Calculated properties

c-indium sesquioxide, Al dopant on an In site, In site with S$_{6}$ symmetry, charge state +2 by r2SCAN → off-centre shift of aluminum relative to the lattice site 0.24 Å